Simulation summary

Q: What does PBEsol ΔSCF on r²SCAN+rVV10 geometries give for a C atom (in C3NiO3; bonded to O and Ni) of the adsorbed product of the step Ni(CO)4 → Ni(CO)3* + CO* on clean (111) surface of rhodium (coverage 1.01 per nm²) (remark: its lab check passed, but had no case like this; the product may have lower forms)?
A: The C 1s core-level binding energy relative to E<sub>F</sub> (calibrated against one experimental peak) is 285.91 eV.